DFT results

According to r²SCAN, SrRu2O6 [P-31m] (+1.5% biaxial strain in the (11-20) plane, other dimensions held) has a strain energy E<sub>s</sub> of 3.593 meV/atom and a mean in-plane stress (negative in compression) of 3.118 GPa.
At the r²SCAN+D3(BJ) level, SnSc<sub>6</sub>Te<sub>10</sub> [R-3m, rhombohedral] (+3% biaxial strain parallel to (0001)) shows a strain energy E<sub>s</sub> of 13.93 meV/atom and a mean in-plane stress (negative in compression) of 2.371 GPa.
At the rSCAN level, cubic titanium disulfide (sheared by +3.38% between the [001] and [110] axes) shows a strain energy E<sub>s</sub> of 3.004 meV/atom and a τ<sub>shear</sub> of 1.474 GPa.
According to MACE-MPA-0 (machine-learned potential), La<sub>2</sub>CuIrAs<sub>2</sub>O<sub>2</sub> [P-4m2, tetragonal] (under biaxial strain of -4.5% in the (001) plane, other dimensions fixed) has a strain energy E<sub>s</sub> of 58.70 meV/atom and a mean in-plane stress (negative in compression) of -13.06 GPa.
At the GGA-PBEsol level, B1 rubidium fluoride ([001] axis strained uniaxially by +2%) shows a strain energy E<sub>s</sub> of 1.110 meV/atom and a longitudinal stress in uniaxial tension (+) or compression (−) of 0.981 GPa.
At the PET-OMat-S (machine-learned potential) level, Sr2Cu3O5 [Immm] (+1.5% shear strain between [010] and [001]) shows a strain energy E<sub>s</sub> of 0.704 meV/atom and a τ<sub>shear</sub> of 1.158 GPa.
According to GGA-PBEsol, chalcopyrite CdSnAs2 [I-42d] (+2% uniaxial strain along [100], other dimensions held) has a strain energy E<sub>s</sub> of 2.376 meV/atom and a longitudinal stress in uniaxial tension (+) or compression (−) of 1.476 GPa.
According to SevenNet-l3i5 (machine-learned potential), Ga<sub>4</sub>AlN<sub>2</sub>As<sub>3</sub> [R3m, rhombohedral] ([1-100] axis strained uniaxially by -1%) has a strain energy E<sub>s</sub> of 0.373 meV/atom and a longitudinal stress in uniaxial tension (+) or compression (−) of -0.667 GPa.
According to PET-OMat-S (machine-learned potential), CuInSn2O6 [R3] (-3% uniaxial strain along [0001]) has a strain energy E<sub>s</sub> of 3.823 meV/atom and a longitudinal stress in uniaxial tension (+) or compression (−) of -3.153 GPa.
At the MACE-MPA-0 (machine-learned potential) level, PtPd<sub>5</sub>As [P4/mmm, tetragonal] (-1.5% biaxial strain parallel to (001)) shows a strain energy E<sub>s</sub> of 4.181 meV/atom and a mean in-plane stress (negative in compression) of -2.870 GPa.
At the GGA-PBEsol level, Au<sub>8</sub>Ag<sub>3</sub> [C2/m, monoclinic] (+1.5% biaxial strain parallel to (001)) shows a strain energy E<sub>s</sub> of 3.266 meV/atom and a mean in-plane stress (negative in compression) of 1.772 GPa.
According to PET-OMAD-S (machine-learned potential), hcp Ru [P63/mmc] (+3.38% shear strain between [1-100] and [0001]) has a strain energy E<sub>s</sub> of 8.367 meV/atom and a τ<sub>shear</sub> of 5.878 GPa.
At the rigid-ion Morse (force field) level, zinc metasilicate ilmenite (+3.6% [0001] uniaxial strain, lateral dimensions fixed) shows a strain energy E<sub>s</sub> of 12.89 meV/atom and a longitudinal stress in uniaxial tension (+) or compression (−) of 12.19 GPa.
At the MS2 level, high-temperature hexagonal barium aluminate ([0001] axis strained uniaxially by +1.2%) shows a strain energy E<sub>s</sub> of 1.200 meV/atom and a longitudinal stress in uniaxial tension (+) or compression (−) of 2.364 GPa.
At the TPSS level, LaYSn<sub>2</sub>Sb<sub>2</sub>O<sub>12</sub> [P31m, trigonal] (+2.25% biaxial strain parallel to (0001)) shows a strain energy E<sub>s</sub> of 11.23 meV/atom and a mean in-plane stress (negative in compression) of 5.767 GPa.
According to MACE-MPA-0 (machine-learned potential), PdPtGe [P6<sub>3</sub>mc, hexagonal] (-1.2% biaxial strain parallel to (0001)) has a strain energy E<sub>s</sub> of 2.499 meV/atom and a mean in-plane stress (negative in compression) of -2.043 GPa.